Computed values

Zn8GaAl6 (space group P-3) / r2SCAN meta-GGA / reflectance (450 nm): 87 % / reflectance (550 nm): 87 % / reflectance (633 nm): 87 % / reflectance (650 nm): 87 %
ferroelectric thiourea (CH4N2S) / r²SCAN+rVV10 / hole mass (along c): 0.85 m_e / hole mass (along b): 1.8 m_e
monoclinic C8H2Cl5N (space group #11) / r²SCAN+rVV10 / mean Bader charge (C): 0.22 e / mean Bader charge (H): 0.12 e / mean Bader charge (N): -1.10 e / mean Bader charge (Cl): -0.18 e
trigonal Tl3Mn2SnCl9 (space group #164) / r²SCAN+U+rVV10 / electron density of states mass: 1.1 m_e / effective density of conduction states at 300 K: 3.1e+19 per cm³ / distance to the next conduction band of its spin: 0.08 eV / hole mass: 1.7 m_e / hole density of states mass: 2.6 m_e / effective density of valence states at 300 K: 1e+20 per cm³
Li2Hg(HF2)F4 (space group C2/m) / r2SCAN meta-GGA / electron density of states mass: 20 m_e / effective density of conduction states at 300 K: 2.2e+21 per cm³ / distance to the next conduction band of its spin: 3.67 eV / hole mass: 5.3 m_e / hole density of states mass: 16 m_e / effective density of valence states at 300 K: 1.6e+21 per cm³
tetragonal USbAs (space group #129) / r2SCAN meta-GGA / bulk modulus: 78 GPa
tetragonal Ti4SnSb2 (space group #122) / r2SCAN meta-GGA / formation energy: -0.47 eV per atom
hexagonal Cs2S (space group #194) / r²SCAN+rVV10 shifted to the HSE06 gap / refractive index at long wavelengths: 2.02 / electronic permittivity: 4.08 / refractive index at 589 nm: 2.11 / birefringence at long wavelengths: 0.082 / birefringence at 589 nm: 0.097 / Abbe number: 15
trigonal K3FeV2O8 (space group #164) / r²SCAN+U / electrons per atom (filled shells, O 2p): 5.0 / band centre from the valence band top (filled shells, O 2p): -1.93 eV
tetragonal ordered ZrIn0.8Al0.2 (space group #123) / r2SCAN meta-GGA / permittivity at 633 nm (ε1): 2.5 / permittivity at 633 nm (ε2): 17
Na3ScRh2O6 (space group C2/m) / r2SCAN meta-GGA / volume: 10.9 Å³ per atom
tetragonal Ca2Ni3CuSi4 (space group #115) / r2SCAN meta-GGA / electrons per atom (filled shells, Ni 3d): 8.9 / band centre from the Fermi level (filled shells, Ni 3d): -2.29 eV / electrons per atom (filled shells, Cu 3d): 9.7 / band centre from the Fermi level (filled shells, Cu 3d): -3.80 eV / electrons per atom (filled shells, Si 3p): 3.3 / band centre from the Fermi level (filled shells, Si 3p): -3.32 eV